hydrogen interstitial defect in a-Ga-Zn-O, Ga/Zn = 5/1, 174-atom cell, configuration 8, Fermi energy at the conduction band edge, ½H$_{2}$ reference; hybrid DFT (HSE06) (remark: a learned potential made the glass; not checked against measurements); formation energy at the most stable site in charge state +1: -0.18 eV; formation energy E$_{f}$ at the most favorable site for charge -1, with the -1 state restricted to the hydride: 0.32 eV; defect formation energy at the lowest-energy site (q = -1, OH beside two trapped electrons): 0.15 eV
oxygen vacancy in low-density amorphous InGaZnO$_{4}$ (4.75 g/cm³), 168-atom cell, configuration 4, Fermi energy at the conduction band edge, ½O$_{2}$ reference; DFT (r2SCAN) (remark: a learned potential made the glass; not checked against measurements; corrected for the glass's own relaxation); formation energy at the most stable site in charge state 0: 2.58 eV
V_O in a-In-Ga-O (In:Ga = 3:1), 180-atom cell, configuration 5, Fermi energy at the conduction band edge, ½O$_{2}$ reference; HISS (remark: a learned potential made the glass; not checked against measurements); formation energy at the most stable site in charge state 0: 2.67 eV
H at an interstitial site in amorphous In-Ga-Zn oxide (In:Ga:Zn = 1:3:6 at. ratio), 154-atom cell, configuration 1, Fermi energy at the conduction band edge, ½H$_{2}$ reference; HISS (remark: a learned potential made the glass; not checked against measurements); formation energy at the most stable site in charge state +1: -0.61 eV; formation energy E$_{f}$ at the most favorable site for charge -1, with the -1 state restricted to the hydride: -0.56 eV; defect formation energy at the lowest-energy site (q = -1, OH beside two trapped electrons): -0.65 eV
H at an interstitial site in amorphous In-Ga-Zn oxide (In:Ga:Zn = 3:2:1 at. ratio), 174-atom cell, configuration 5, Fermi energy at the conduction band edge, ½H$_{2}$ reference; hybrid DFT (HSE06) (remark: a learned potential made the glass; not checked against measurements; includes a lasting rearrangement of the glass); defect formation energy at the lowest-energy site (q = -1, OH beside two trapped electrons): 0.15 eV
H at an interstitial site in amorphous In-Ga-Zn oxide (In:Ga:Zn = 1:1:2 at. ratio), 162-atom cell, configuration 7, Fermi energy at the conduction band edge, ½H$_{2}$ reference; hybrid DFT (HSE06) (remark: a learned potential made the glass; not checked against measurements; includes a lasting rearrangement of the glass); defect formation energy at the lowest-energy site (q = -1, OH beside two trapped electrons): 0.08 eV
V_O in a-In$_{2}$O$_{3}$, 180-atom cell, configuration 5, Fermi energy at the conduction band edge, ½O$_{2}$ reference; HISS (remark: a learned potential made the glass; not checked against measurements); formation energy at the most stable site in charge state +2: 1.53 eV; formation energy at the most stable site in charge state 0: 2.54 eV
interstitial H in amorphous In-Zn oxide (In:Zn = 1:3), 153-atom sample no. 7, Fermi level at the conduction band minimum, against ½H2; HSE06 (relaxed in HSE06) (remark: a learned potential made the glass; not checked against measurements); formation energy at the most stable site in charge state +1: -1.41 eV; formation energy E$_{f}$ at the most favorable site for charge -1, with the -1 state restricted to the hydride: 0.92 eV; defect formation energy at the lowest-energy site (q = -1, OH beside two trapped electrons): 0.47 eV
H at an interstitial site in amorphous In-Ga-Zn oxide (In:Ga:Zn = 4:1:1 at. ratio), 174-atom cell, configuration 1, Fermi energy at the conduction band edge, ½H$_{2}$ reference; DFT (r2SCAN) (remark: a learned potential made the glass; not checked against measurements); formation energy at the most stable site in charge state +1: -1.76 eV; formation energy E$_{f}$ at the most favorable site for charge -1, with the -1 state restricted to the hydride: 1.21 eV
V_O in a-In-Ga-O (In:Ga = 1:2), 180-atom cell, configuration 6, Fermi energy at the conduction band edge, ½O$_{2}$ reference; DFT (r2SCAN) (remark: a learned potential made the glass; not checked against measurements); formation energy at the most stable site in charge state +2: 2.32 eV; formation energy at the most stable site in charge state 0: 2.83 eV
H at an interstitial site in amorphous In-Ga-Zn oxide (In:Ga:Zn = 3:1:2 at. ratio), 168-atom cell, configuration 7, Fermi energy at the conduction band edge, ½H$_{2}$ reference; hybrid DFT (HSE06) (remark: a learned potential made the glass; not checked against measurements; includes a lasting rearrangement of the glass); defect formation energy at the lowest-energy site (q = -1, OH beside two trapped electrons): -0.01 eV
H at an interstitial site in amorphous In-Ga-Zn oxide (In:Ga:Zn = 3:1:1 at. ratio), 168-atom cell, configuration 6, Fermi energy at the conduction band edge, ½H$_{2}$ reference; hybrid DFT (HSE06) (remark: a learned potential made the glass; not checked against measurements); formation energy at the most stable site in charge state +1: -1.23 eV; formation energy E$_{f}$ at the most favorable site for charge -1, with the -1 state restricted to the hydride: 1.10 eV; defect formation energy at the lowest-energy site (q = -1, OH beside two trapped electrons): 0.01 eV
V_O in a-In-Zn-O (In:Zn = 1:1), 162-atom cell, configuration 1, Fermi energy at the conduction band edge, ½O$_{2}$ reference; DD-PBE0 (remark: a learned potential made the glass; not checked against measurements; corrected for the glass's own relaxation); formation energy at the most stable site in charge state +2: 2.30 eV
vacant O site in amorphous In–Ga–Zn oxide (In:Ga:Zn = 10:1:1), 177-atom cell, configuration 5, Fermi energy at the conduction band edge, ½O$_{2}$ reference; DFT (r2SCAN) (remark: a learned potential made the glass; not checked against measurements; the neutral vacancy may ionise in a larger cell); formation energy at the most stable site in charge state 0: 2.13 eV
hydrogen interstitial defect in a-Ga-Zn-O, Ga/Zn = 1/1, 162-atom cell, configuration 3, Fermi energy at the conduction band edge, ½H$_{2}$ reference; hybrid DFT (HSE06) (remark: a learned potential made the glass; not checked against measurements; includes a lasting rearrangement of the glass); defect formation energy at the lowest-energy site (q = -1, OH beside two trapped electrons): -0.25 eV
hydrogen interstitial defect in a-Ga-Zn-O, Ga/Zn = 2/1, 168-atom cell, configuration 4, Fermi energy at the conduction band edge, ½H$_{2}$ reference; HSE06 (relaxed in HSE06) (remark: a learned potential made the glass; not checked against measurements; includes a lasting rearrangement of the glass); defect formation energy at the lowest-energy site (q = -1, OH beside two trapped electrons): 0.01 eV
vacant O site in amorphous In–Ga–Zn oxide (In:Ga:Zn = 1:2:1), 171-atom cell, configuration 8, Fermi energy at the conduction band edge, ½O$_{2}$ reference; DD-PBE0 (remark: a learned potential made the glass; not checked against measurements); formation energy at the most stable site in charge state 0: 2.58 eV
hydrogen interstitial defect in a-In-Zn-O, In/Zn = 2/1, average over samples, Fermi energy at the conduction band bottom, with respect to ½H$_{2}$; HISS (remark: a learned potential made the glass; not checked against measurements); formation energy at the most stable site in charge state +1: -1.32 eV; formation energy E$_{f}$ at the most favorable site for charge -1, with the -1 state restricted to the hydride: 0.50 eV
vacant O site in amorphous In–Ga–Zn oxide (In:Ga:Zn = 2:1:2), 161-atom cell, configuration 6, Fermi energy at the conduction band edge, ½O$_{2}$ reference; hybrid DFT (HSE06) (remark: a learned potential made the glass; not checked against measurements); formation energy at the most stable site in charge state +2: 1.68 eV; formation energy at the most stable site in charge state 0: 2.46 eV
hydrogen interstitial defect in a-In-Zn-O, In/Zn = 1/2, average over samples, Fermi energy at the conduction band bottom, with respect to ½H$_{2}$; HSE06 (relaxed in HSE06) (remark: a learned potential made the glass; not checked against measurements); formation energy at the most stable site in charge state +1: -1.26 eV; formation energy E$_{f}$ at the most favorable site for charge -1, with the -1 state restricted to the hydride: 0.85 eV